Compound  Case  Theory  Remark  Quadrupole coupling C_Q of ¹¹⁵In [MHz]
amorphous In-Zn oxide (In:Zn = 2:1)  In atom (bonded to 5 O; 2.78 Å from the defect) at interstitial H (charge +1; as a hydroxyl; nearest metals Zn at 2.3 Å, In at 2.6 Å, In at 2.7 Å, In at 2.7 Å and In at 2.8 Å)  HSE06 on r²SCAN geometries  such values missed their lab check, which had only other elements; a learned potential made the glass; the structure isn't a minimum in HSE06  298
amorphous In-Ga mixed oxide with a molar In-to-Ga ratio of 2:1  In atom (bonded to 5 O; to 6 O without the defect; 3.58 Å from the defect) at an O vacancy (charge 0; the missing O was bonded to 2 In and 1 Ga; nearest metals In at 1.7 Å, In at 1.9 Å, Ga at 2.0 Å, In at 3.6 Å and In at 3.8 Å)  HSE06 on r²SCAN geometries  such values missed their lab check, which had only other elements; a learned potential made the glass  380